Computed values

In_Hf point defect close to the interface of amorphous HfO2 on amorphous In3GaZn2O8, 2.1 Å into the amorphous HfO2 from interface 2, at a site bonded to 7 O
functional: HSE06
remark: one site in one model; shallow levels aren't counted
stable charge state at the a-In3GaZn2O8 VBM: 1 e
thermodynamically stable charge state for EF at the a-In3GaZn2O8 CBM: -1 e